amorphous InGaZnO4, In atom (neighbours O at 2.10, 2.10, 2.16, 2.17, 2.21 and 2.45 Å; nearest metal Ga at 3.06 Å; 5.3 Å from the defect) at an O vacancy with one H 4.1 Å away (charge 0; as H on metal; the missing O was bonded to 2 In, 1 Ga and 1 Zn; the metals nearest to the vacant site are In at 1.9 Å, In at 2.1 Å, Zn at 2.2 Å, Ga at 3.3 Å and Ga at 3.4 Å)
functional: LAK on r2SCAN geometries
remark: a learned potential made the glass; it may ionize in a larger cell; this form is never the stable one in HSE06
integrated s spin density within the atom's PAW sphere: 0.004 electrons
p contribution to the atom's net spin in its projector augmented-wave (PAW) sphere: 0.001 electrons
atomic d spin population ρd within the PAW radius: 0.001 electrons

a-In–Ga–Zn–O with cation ratio In:Ga:Zn = 2:1:3, O atom (neighbours Ga at 1.84 Å (which has 4 O), Zn at 2.13 Å (4 O), In at 2.24 Å (5 O), In at 2.57 Å (6 O); 2.79 Å from the defect) at an O vacancy holding one H (charge +1; as H on metal; the missing O was bonded to 1 Ga and 3 Zn; nearest metals Zn at 1.8 Å, Zn at 2.0 Å, Zn at 2.3 Å, Ga at 2.9 Å and Zn at 3.4 Å)
functional: r2SCAN
remark: such values missed their lab check; a learned potential made the glass
¹⁷O QCC (C_Q): 4.70 MHz
quadrupolar asymmetry: 0.70

Ga2S2Se monolayer, α-In2Se3 structure, sulfur-gallium-sulfur-gallium-selenium from the bottom, the polar form is the one with its fourfold metal below, in a form with sixfold metals and the middle anion centred (AbCaB), on the polar form's lattice
functional: LDA
remark: not checked against measurements
energy measured from that of the polar configuration: 412.65 meV per 5-atom cell

BCl3 adsorbed on chlorinated α-Al2O3(0001) bearing 5.1 terminal Cl and 5.1 bridging OH per nm², coverage 0.73 per nm², intact
functional: rev-vdW-DF2//r2SCAN+rVV10
remark: not checked against measurements
E_ads (negative for stable adsorption): -0.20 eV

surface step SiHN(C(CH3)(NCH3))(CH3)* → SiN(C(CH3)(NCH3))(CH3)* + H* on the Ni/Si-terminated NiSi(010) surface (axes b < a < c)
functional: harmonic transition-state theory on RPBE//rev-vdW-DF2
log₁₀ of the forward rate constant kf (s⁻¹) at 200 °C: 9.3
log₁₀ of the forward rate constant kf (s⁻¹) at 300 °C: 10.1
log₁₀ of the forward rate constant kf (s⁻¹) at 400 °C: 10.6
log10(k_rev/s⁻¹) at 300 °C, per site at unit coverages: 2.6

monoclinic ZrO2 (P21/c), Hf on Zr's site next to Ti on Zr's site, charge -2, spin 1, about C1 symmetry, nucleus: O with 2 Zr at 1.98 to 2.06 Å and 1 Ti at 2.15 Å, 2.15 Å from the atom with the most spin
functional: HSE06
isotropic ¹⁷O HFCC: 3.39 MHz
¹⁷O anisotropic HFCC A_aniso (A∥ = A_iso + 2A_aniso): 0.34 MHz
¹⁷O nuclear quadrupole coupling e²Qq/h: -0.53 MHz
η_EFG: 0.67
net unpaired spin inside the atomic Voronoi polyhedron: 0.040 electrons
PAW-sphere s spin population of the atom: -0.001 electrons

HfSiO4 (I41/amd), P on Si's site next to P on Si's site, charge +1, spin 1/2, about C1 symmetry, nucleus: O with 1 P at 1.60 Å and 2 Hf at 2.23 to 2.29 Å, 1.6 Å from the atom with the most spin
functional: HSE06
remark: this charge is never the stable one
l = 1 component of the spin population in the atom's PAW sphere: 0.017 electrons

amorphous solid Ru54Mo36N10, melt-quenched
functional: PBEsol
remark: a learned potential made the glass
representative N-to-nearest-N distance: 3.14 Å
typical separation between each N atom and its closest Mo atom: 2.03 Å
typical separation between each N atom and its closest Ru atom: 2.04 Å
representative Mo-to-nearest-Mo distance: 2.70 Å
typical separation between each Mo atom and its closest Ru atom: 2.52 Å
representative Ru-to-nearest-Ru distance: 2.56 Å

h-boron nitride (P63/mmc), C_N–C_B pair, at the measured lattice, charge +1, spin 1/2, about C2v symmetry, nucleus: N with 3 B at 1.43 to 1.46 Å, 2.57 Å from the atom with the most spin, mean of 2 alike
functional: HSE06
¹⁴N HFC principal value Aii (lowest in magnitude): -0.37 MHz
¹⁴N principal hyperfine coupling constant (middle by magnitude): -0.81 MHz
¹⁴N hyperfine A-tensor eigenvalue with the largest absolute value: 3.75 MHz
core spin-polarisation contribution to the ¹⁴N Fermi contact term: -1.50 MHz

elementary step HCHO* → HCO* + H* on Mo(110) precovered with 2.3 cyclopentadienyl groups per nm², 1.75 nm² cell
functional: rev-vdW-DF2
remark: this method missed its lab check on clean surfaces' barriers; any barrier to entering the layer is left out
ETS relative to the gas-phase reactant: -2.00 eV

hydroxylated (101) face of α-cristobalite SiO2 with 4.9 OH nm⁻² present as single silanols, band of the antisymmetric Hf-Cl stretch of Cl bonded to Hf (mixed with the skeletal bend at Hf bonded to two Cl and three O; 2 modes per cell) at the reacting site after the step O-HfCl3* + iPrOH → O-HfCl2(OiPr)* + HCl (earlier: HfCl4 binds at O-H and loses Cl as HCl), 1.6 nm² cell
functional: r2SCAN+rVV10
remark: not checked against measurements; the product may have lower forms; less sure, as it couples to atoms that were held
surface-normal component of the infrared intensity per cell: 10 km/mol

gaseous Zn(Me-amd), name: (N,N'-dimethylacetamidinato)zinc
functional: binary-encounter-Bethe (BEB) theory on G0W0 levels//ωB97X-D3(BJ)
remark: this method missed its lab check
peak electron-impact TICS: 18.6 Å²